wurtzite GaN (P63mc), Cd on Ga's site next to Mn on Ga's site, charge +1, spin 1, about Cs symmetry, nucleus: Mn with 4 N at 1.74 to 1.83 Å, part of the defect and with the most spin; PBEsol on HSE06 geometries (remark: not checked against measurements); e²Qq/h (⁵⁵Mn): 12.7 MHz